DFT results

According to GGA-PBEsol, CsRb3RhO4 [Cm] has a highest spin moment of any atom of 1.538 μ_B, a median optical transition energy of 5.205 eV and an energy of mixing ΔE_mix (reference states: Cs4RhO4 and Rb4RhO4, both in space group C2/m) of 4.732 meV/atom.
According to LDA, the (001) surface plane of Zr3CoGe2 [Pnma] (5.2 Å thick layer) has an electron work function of 4.16 eV.
According to GGA-PBEsol, SrPtZn [Pnma] has an E_form of -0.67 eV per atom.
According to PBEsol+U, the (010) surface plane of silver permanganate [P21/c] (12.5 Å thick layer) (remark: doubtful: it includes the strain energy of another functional's geometry) has a surface energy σ of 0.31 J/m².
At the HSE level, the (111) surface plane of La6NiSn2 [Fm-3m] (17.6 Å thick layer) shows an electronic DOS in a window of about ±0.2 eV centered on the Fermi energy of 0.895 states/eV per atom.
According to r2SCAN+rVV10, neutral titanium on the cobalt site (Ti(Co)) (next to 10 Co and 2 Ti) in TiCo8 [I4/mmm] (simulation box of 27 atoms) (remark: doubtful) has an electronic DOS in a window of about ±0.4 eV centered on the Fermi energy of 0.818 states/eV per atom, a spin polarisation near the Fermi level of -57.59 %, a net magnetic moment of the simulation cell (spin only) of 33.14 μ_B and a highest spin moment of any atom of 1.813 μ_B.
According to r²SCAN, neutral lithium in an interstitial position (Li(i)) in PbCd5S3Se3 [Cm] (simulation box of 36 atoms) (remark: doubtful: the moment doesn't fit the electron count, so bands are partly filled on this k-mesh) has a calculated largest eigenvalue gap in the neighborhood of the Fermi level of 1.130 eV and a calculated HOMO-LUMO energy gap ΔEHL of 0.000 eV.
At the r2SCAN+D4 level, AlGa3P2As2 [P-1] shows a mh* (harmonic average over directions) of 0.243 m0 and an energy of mixing ΔE_mix (reference states: Ga2PAs and Al2PAs, both in space group P21/m) of -6.337 meV/atom.
According to r2SCAN+D3(BJ), PoSbBr [P3m1] has an E_form of -0.45 eV per atom.
At the revTPSS level, NbAu2 [I4/mmm] shows an electronic DOS in a window of about ±0.4 eV centered on the Fermi energy of 0.692 states/eV per atom.
According to r²SCAN, a phosphorus-for-oxygen substitution (P(O)) (next to 5 Hf and 1 Zr) in Hf3ZrO [P1] (1 of 6 replaced) has an electronic DOS in a window of about ±0.4 eV centered on the Fermi energy of 0.601 states/eV per atom.
At the HSE level, a cadmium-for-magnesium substitution (Cd(Mg)) (next to 4 Pt and 4 Rh) in Mg3RhPt2 [P-3m1] (1 of 24 replaced) shows an energy of substitution of 1.03 eV.